First-principles data

Within r²SCAN+rVV10, the etch step *WI3 + *I → WI4(g) (the W is an adatom, and takes I from the terrace) on W(110) whose terrace holds 3.5 I atoms per nm² (1.13 nm² supercell) (remark: other bonds change too) is found to have a W-I separation at the saddle point (bond formed in the reaction) of 3.39 Å, a length of the shortest of 3 scissile W-I bonds in the transition-state geometry of 2.79 Å, a length of the longest of 3 scissile W-I bonds in the transition-state geometry of 4.00 Å and a lower bound on the imaginary-mode wavenumber of the transition state of 41 1/cm.